KRhSe2 (R-3m) by r2SCAN+rVV10 → density 5.54 g/cm3, ΔE vs. competing phases -61 meV/atom, cohesive energy 3.91 eV per atom
Li3Rh2 (Pnma) by r2SCAN+rVV10 (remark: the magnetic order is undecided) → largest local moment 0.53 μ_B, μ_0M_s 0.00 T, magnitude of the spin polarization at the Fermi level 0.0 %, min(E_non-FM) − EFM -2 meV per magnetic atom
CsRbSe (I4/m) by r2SCAN+rVV10 → density 3.78 g/cm3, ΔE vs. competing phases 91 meV/atom, cohesive energy 2.64 eV per atom
FeF2·2H2O (C2/m) by r2SCAN+rVV10 → net magnetic moment μ 0.00 μB per atom
U2Hf (P6/mmm) by r2SCAN (remark: the magnetic order is undecided) → largest local moment 0.93 μ_B, μ_0M_s 0.07 T, magnitude of the spin polarization at the Fermi level 9 %, min(E_non-FM) − EFM -5.1 meV per magnetic atom
PtO2 (R-3m) by r2SCAN → V/N 12.2 A^3/atom
PdHg (P213) by r2SCAN → net magnetic moment μ 0.00 μB per atom
Sr3S2I2 (R-3m) by r2SCAN+rVV10 → formation energy per atom -2.22 eV per atom
NiRh2O6 (P42/mnm) by r2SCAN+U → formation energy per atom -0.94 eV per atom
Be2MnO3 (Imm2) by HSE06 → computed band gap 4.28 eV
BiVO4 (Cmcm) by PBE → formation energy per atom -1.95 eV per atom
Cs5CuSe3 (Pmm2) by PBE → formation energy per atom -0.93 eV per atom
CeRe4Al2 (Cmmm) by PBE → density 12.15 g/cm3, ΔE vs. competing phases 75 meV/atom, cohesive energy 6.24 eV per atom, DOS(EF) 0.98 per eV per atom
BaS2O7 (P-1), gap: HSE06, wavelength: 589, thickness: 500 by r2SCAN with independent particles and HSE06's gap → variation of the optical absorption onset with polarisation 0.21 eV, abs. coeff. (589 nm) 0.00 per μm, high-frequency dielectric constant ε∞ in the independent-particle approximation 2.29, Abbe no. 72.8
NaClO4·H2O (C2/c) by an optimally tuned hybrid (PBE-based) → min. direct gap minus Eg (optimally tuned hybrid DFT) 0.00 eV, tuned short-range Fock exchange fraction α 47.0 %, Wannier spread Ω of the orbital used for tuning 2.58 Å²
TlBiO2 (P4mm) by rev-vdW-DF2 → computed band gap 1.50 eV
LiCeAlGe2 (P3m1) by PBE → computed band gap 0.22 eV
VI2 (Fd-3m) by HSE06 → computed Eg^dir 3.66 eV
Li3SbSe4 (I-42m) by HSE06 → net magnetic moment μ 0.00 μB per atom
α-MnS by r2SCAN → modulus of elasticity in shear 47.6 GPa, Young's modulus E 120 GPa
FeF4 (P21/c) by HSE06 → largest local moment 3.13 μ_B, μ_0M_s 0.00 T
Rb2Mn3Te4 (Ibam), transition: Néel by r2SCAN+rVV10 fit to orders, Monte Carlo → Néel temperature from energy mapping 240 K
CdF (I4/mmm) by HSE06 → V/N 17.5 A^3/atom
OsO4 (C2/c) by r2SCAN → computed Eg^dir 3.79 eV
Pb(OH)2 (P31m) by r2SCAN+rVV10 → computed band gap 2.10 eV
KScSe2 (P-3m1) by r2SCAN+rVV10 → V/N 26.0 A^3/atom
(H3O)Cl2 (C2/m) by r2SCAN+D4 → net magnetic moment μ 0.00 μB per atom
Cs2CaMgF6 (Fm-3m) by r2SCAN → net magnetic moment μ 0.00 μB per atom
Li2FeN2 (Ibam) by r2SCAN → largest local moment 2.31 μ_B, μ_0M_s 0.00 T, min(E_non-FM) − EFM -242 meV per magnetic atom
LaUO4 (I41/a) by PBE → computed band gap 0.00 eV
Ba2Sb2Se5 (P-3m1) by r2SCAN+rVV10 → formation energy per atom -1.11 eV per atom
SiB2O5 (C2) by r2SCAN0 → V/N 14.0 A^3/atom